DFT results

At the DFT-PBEsol level, SiGe5N8 (space group Pm) shows a me* of 0.29 m₀.
According to DFT-PBE, Sr2AlTaO6 (space group P4/mmm) has a me* of 0.42 m₀.
At the PBEsol+D3(BJ) level, KInSe2 (space group I-42d) (-1% (001) biaxial strain) shows a me* of 0.28 m₀.
At the DFT-r2SCAN level, In2GaAl2Sb5 (space group Cm) (-1.5% (001) biaxial strain) shows a me* of 0.06 m₀.
At the rSCAN level, Ag3ScF2Cl4 (space group I4/mmm) shows a me* of 0.58 m₀.
According to DFT (LDA), double perovskite Cs2KInF6 has a me* of 0.67 m₀.
At the mBJ level, wolframite-type MgWO4 (-1% (010) biaxial strain) shows a me* of 2.48 m₀.
According to LDA (VWN), CaMg2Bi2 (space group P-3m1) (+3% uniaxial strain along [0001]) has a me* of 0.03 m₀.
At the DFT-r2SCAN level, SnSiS4 (space group P3m1) shows a me* of 0.45 m₀.
At the r2SCAN+rVV10 level, Hf3Zr2Se10 (space group P-3m1) shows a me* of 0.52 m₀.
At the r2SCAN+D4 level, alpha-quartz SiO2 (space group P3221) (+3.6% biaxial strain in the (0001) plane) shows a me* of 0.51 m₀. In the lab, SiO2 (amorphous) shows an electron mass of 0.5 m_e (film, tunnelling effective mass, thermally grown thin oxide, Fowler-Nordheim tunnelling).
At the LAK level, Pb2SnTiO6 (space group P4/mmm) (remark: doubtful) shows a me* of 0.83 m₀.
According to r2SCAN+D3(BJ), Ga3AlN4 (space group R-3m) ((0001) in-plane biaxial strain of +1.5%, no out-of-plane cell relaxation) has a me* of 0.26 m₀.
According to DFT (LDA), a sheet of GeS (uniaxial strain of +0.8% in the sheet plane, transverse to the shortest primitive vector) has a me* of 0.18 m₀.
At the DFT-PBEsol level, Hf3N4 (space group Fd-3m) shows a me* of 0.25 m₀.
At the DFT-PBE level, ScAlO3 (space group C2/m) (in the unit cell of GaAlO3) shows a me* of 1.25 m₀.
At the PBE+U level, Ca3ZnF8 (space group Cmmm) shows a me* of 0.60 m₀.
At the DFT (LDA) level, PbZnS2 (space group P3m1) shows a me* of 0.38 m₀.
According to DFT-r2SCAN, SrPbTi2O6 (space group P4/mmm) (-3% uniaxial deformation along [001]) (remark: doubtful) has a me* of 0.69 m₀.
According to revPBE, CaPbAl4Se8 (space group P422) has a me* of 0.39 m₀.
According to DFT-r2SCAN, HfSi2GeO8 (space group P-1) (under an applied pressure of 12 GPa) has a me* of 0.61 m₀.
According to GLLB-SC, ZrBr4 (space group P2/c) (+3% (001) biaxial strain) (remark: doubtful) has a me* of 2.80 m₀.
At the DFT-r2SCAN level, YInSi2O7 (space group C2) shows a me* of 0.48 m₀.
According to DFT (LDA), anhydrite (CaSO4) (space group Cmcm) (-1.6% uniaxial strain along [100]) has a me* of 0.53 m₀.
At the r2SCAN+rVV10 level, Ga4TeSe3 (space group P3m1) (+0.5% biaxial strain in the (0001) plane) shows a me* of 0.11 m₀.
At the DFT (LDA) level, Pb4SSe2Te (space group R3m) (-0.5% biaxial strain in the (0001) plane) shows a me* of 0.12 m₀.
At the LDA+U level, Ba2TiSnO6 (space group P4/mmm) (-1.2% uniaxial strain along [001]) (remark: doubtful) shows a me* of 0.80 m₀.
According to DFT (LDA), Mg3Zn3SSe5 (space group Cm) ((001) in-plane biaxial strain of +2.25%, no out-of-plane cell relaxation) has a me* of 0.13 m₀.
At the revPBE level, Ga3Al3P5As (space group P3m1) (+1% (0001) biaxial strain) shows a me* of 0.19 m₀.
At the DFT-r2SCAN level, Ge3SiO8 (space group C2/m) (-1.6% uniaxial deformation along [001]) shows a me* of 0.31 m₀.
At the DFT-PBEsol level, trigonal Y2O2S (+2% (11-20) biaxial strain) shows a me* of 0.65 m₀.
According to r2SCAN+rVV10, HfGeTi2O8 (space group Pmm2) (-3% (001) biaxial strain) (remark: doubtful) has a me* of 3.69 m₀.